{"compound": "In8Al4SbAs11", "space_group": "Cm", "method": "r²SCAN+rVV10", "total magnetic moment per atom [Bohr magnetons per atom]": 0.00}
{"compound": "AuGe2", "space_group": "Cmcm", "method": "r2SCAN meta-GGA", "total magnetic moment per atom [Bohr magnetons per atom]": 0.00}
{"compound": "L12 Mn3Sb", "system": "(111)-oriented surface", "method": "RPBE", "DFT-RPBE adsorption energy E_ads of H [eV]": -0.48, "ΔE_ads(OH) at the RPBE level [eV]": -0.54, "RPBE-calculated ΔE_ads(H) − ΔE_ads(OH) [eV]": 0.06}
{"compound": "2H-CuCoO2", "method": "r2SCAN meta-GGA", "total magnetic moment per atom [Bohr magnetons per atom]": 0.00}
{"compound": "Ti7CdB12Sb", "space_group": "P3m1", "method": "r2SCAN meta-GGA", "total magnetic moment per atom [Bohr magnetons per atom]": 0.00}
{"compound": "BiCu24As7S32", "space_group": "Cm", "method": "r²SCANh", "total magnetic moment per atom [Bohr magnetons per atom]": 0.00}
{"compound": "LaBiAl2O6", "space_group": "Pmc21", "method": "HSE06 hybrid DFT", "V/N [Å^3/atom]": 10.9}
{"compound": "Sr3BSbN2", "space_group": "P212121", "method": "r²SCAN+rVV10", "heat of formation [eV atom⁻¹]": -1.26}
{"compound": "Cs2BaMgH6", "space_group": "Fm-3m", "method": "r2SCAN meta-GGA", "optical dielectric constant calculated with r2SCAN": 3.50}
{"compound": "lutetium oxyfluoride (LuOF)", "space_group": "R-3m", "method": "r2SCAN meta-GGA", "heat of formation [eV atom⁻¹]": -4.13}
{"compound": "NiTi2Te4", "space_group": "P21/m", "method": "r2SCAN meta-GGA", "ρ [g/cm^3]": 6.47, "cohesive energy Ec [eV atom⁻¹]": 3.94, "D(EF) [per eV per atom]": 0.43}
{"compound": "CoWTe4", "space_group": "Pmn21", "method": "r2SCAN meta-GGA", "bulk elastic modulus [GPa]": 27}